Simulation summary

Formula & Space group & Theory & Hill-averaged shear modulus G$_H$ [GPa] & Isotropic Young's modulus in the Voigt–Reuss–Hill (VRH) scheme [GPa] & Elastic stiffness c11 [GPa] & Elastic stiffness c12 [GPa] & Elastic stiffness c13 [GPa] & Elastic stiffness c33 [GPa] \\
\hline
RbPdF6 & R-3m & SevenNet-l3i5 (machine-learned potential) & 5.29 & 14.26 & 30.38 & 14.94 & 5.00 & 31.06 \\